DFT results

Formula  Space group  Case  Method  Remark  Result
MgCd3SeTe3  P3m1  (11-20) surface, 4.5 Å film  r2SCAN  -  ionization potential 6.00 eV
In₄ZnPd  P4/mmm  point defect Sn_{In}, 1 out of 16  r2SCAN  -  substitutional energy 0.19 eV
perovskite potassium zinc trifluoride  -  -  HSE06@PBE  -  calculated max. energy gap near E_F 6.293 eV; calculated E_gap (HOMO-LUMO) 6.293 eV
Ga₂InP₃  C2  (100) facet, 11.8 Å thin film  HSE06  -  electron affinity 3.74 eV
Sn₁₂ScLa₃  P4/mmm  -  v2-sregTM  -  average DOS within approximately ±0.4 eV of the Fermi level 0.567 states/eV per atom
Ga₂Ca₂Sr  P4/mbm  -  MACE-MPA-0 (machine-learned potential)  doubtful: it relaxed to a cell whose proportions differ from the given one's by over 8%  second-order elastic constant C44 18.90 GPa; Poisson's ratio from the Hill-averaged bulk and shear moduli 0.254; aggregate compressional wave velocity V_P 3.877 km s⁻¹; transverse sound velocity v_t of the polycrystalline aggregate 2.227 km s⁻¹; Debye temperature from elastic wave velocities 236.9 K
ZnIrF6  R-3  -  PBEsol  -  average DOS within approximately ±0.4 eV of the Fermi level 0.618 states/eV per atom; spin polarization near E_F -59.11 %; maximum local spin moment 0.547 μB
Sn₃HfO₈  Immm  -  HSE06  -  calculated max. energy gap near E_F 3.547 eV; calculated E_gap (HOMO-LUMO) 3.547 eV
Al₄Ga₂AsSb₅  C2  neutral point defect V_{Sb} (site 1 of 5), 36-atom host supercell  mBEEF  doubtful: the moment doesn't fit the electron count, so bands are partly filled on this k-mesh  calculated E_gap (HOMO-LUMO) 0.000 eV
Al4PAsSb2  Amm2  C substituting for P, 1 in 4  r2SCAN  -  unit cell dimension a 4.044 angstrom; unit-cell parameter b 8.207 angstrom; lattice parameter c 11.81 angstrom; ⟨d_NN⟩ (dopant site, 4-fold coordination) 2.031 angstrom; volume change per atom -3.388 %
Ru₂YGe₂  I4/mmm  (100) facet, 8.4 Å thin film  HSE06  -  calculated energy band gap 0.00 eV
TiWB2  Pmc21  neutral Ti-on-W antisite, 32-atom cell  r2SCAN  -  avg. 1NN radial relaxation around the defect (+ outward, − inward) 0.001 angstrom; maximum host-atom displacement Δr_max 0.032 angstrom
TaNi2Te3  P21/m  sheet, 2 layers  MS1  -  vacuum work function 4.59 eV
NbIr  P4/mmm  -  PBEsol+DMFT  -  long-time d-shell moment in the paramagnet (maximum over sites) 0.081 μB; largest equal-time local magnetic moment of any d shell 1.714 μB; quasi-particle mass in units of the bare band mass 1.074
RuCaBa₂O₆  Fm3̄m  (110) facet, 11.7 Å thin film  r2SCAN  not the ground state  net magnetization 0.20 μ_B/atom
SrBiO2Br  P21/m  Ti substituting for Bi, 1 in 6  PBEsol  -  total magnetization of the cell 1 μB; maximum local spin moment 0.463 μB